Calculated properties

compound, symmetry, system, functional, remark, result
Li_Al at the 180° (10-10) domain wall in wurtzite AlN, -, "inversion domain boundary of zigzag IDB* type, charge state -2, wall area per defect 93 Å², wall advancing as a flat plane", HSE06 on r²SCAN+rVV10 geometries, not checked against measurements, "domain-wall motion barrier without the defect, for the same wall area 3.071 eV"
free-standing (111) slab of polar orthorhombic (Pca21) HfO2 with 5 cation layers, -, "P_s along c, 1 × (F⁻ adsorbed on the + face, F replacing O on the − face) per cell of area 45 Å²", one-shot HSE06 on r²SCAN+rVV10 orbitals and geometries, not checked against measurements; the k-mesh can miss a band edge, "E_vac − E_CBM(bulk) at the positive polar face 2.46 eV; electron affinity (EA) based on the bulk conduction band edge, on the face with negative polarisation charge 1.80 eV"
4H-silicon carbide, -, "(C_i + B_Si) complex, 4H polytype, charge +1, on the Si site with 4 C at 1.88 to 1.89 Å, atom: B with 3 C at 1.46 to 1.57 Å, part of the defect", HSE06 ΔSCF on r²SCAN geometries, "such values missed their lab check, which had only other elements", B 1s core-level binding energy shift relative to substitutional B on the Si site in charge state -1 0.79 eV
neutral Si–Sn bond hydrolysis in SiH2(OH)–SnH3 (SiGeSn cluster model) in water, -, "in neat water with 3 additional explicit waters, direct route without adduct formation", ωB97M-V/SMD//B3LYP-D4, this method missed its lab check, "Gibbs free energy of the reactant complex relative to the separated reactants at 25 °C 17.0 kJ mol⁻¹; ΔG_TS1 vs. isolated reactants (Si-O forms, Si-Sn breaks, H transfer, 25 °C) 56.0 kJ mol⁻¹; Gibbs free energy of the intermediate (bond cleaved, new group on the central atom) relative to the separated reactants at 25 °C 27.2 kJ mol⁻¹; TS2 free energy referenced to the free reactants (H-transfer step, T = 25 °C) 33.1 kJ mol⁻¹; Gibbs free energy of the product complex relative to the separated reactants at 25 °C -71.1 kJ mol⁻¹"
cubic Ca3Ga4Ni4, "I-43m, #217", r²SCAN geometry, HSE06 + Boltzmann transport with a constant mean free path, the same calculation in r2SCAN missed its lab check, "295 K Hall concentration (unsigned, from the mean Hall coefficient) 1.79 ×10²² cm⁻³; ratio of Hall mobility to mean free path (in nm) at 295 K 1.52 cm2/V·s"
diamond cubic Si, Fd-3m, "B on Si's site next to Zn on Si's site, net spin 0 μB at charge -1 and 1 μB at charge -2", HSE06 hybrid DFT, "the pair isn't bound at some charges; such barriers missed their lab check, and real ones can be far lower", "E_b,n (classical, CC diagram, q = -1 before capture) 0.00 eV; electron capture barrier from Marcus theory (initial charge state -1) 0.00 eV"
AlH3F(a) → AlH2F(a) + H(a) on the Al-terminated (100) face of RuAl, -, -, rev-vdW-DF2, this method puts whole depositions too far uphill, ΔE_r (each adsorbed species calculated separately) 0.61 eV
amorphous In-Zn oxide (In:Zn = 1:2), -, "11 O atoms (those within 4 Å of the defect) at interstitial H (charge -1; as H on metal; nearest metals Zn at 1.6 Å, In at 1.9 Å, Zn at 2.7 Å, Zn at 2.8 Å and Zn at 2.8 Å)", r2SCAN meta-GGA, "not checked against measurements; a learned potential made the glass; the structure isn't a minimum in HSE06; usually not the lowest form at this charge; without the cell's charged background, about 0.2 eV higher per unit of positive charge", mean initial-state O 1s core-level shift (CLS) in binding energy vs. the same atoms without the defect 0.02 eV